Calculated properties

| compound | symmetry | method | V/N [Å^3/atom] |
|---|---|---|---|
| SSe2Te3Zn6 | No. 25 | DFT-r2SCAN | 25 |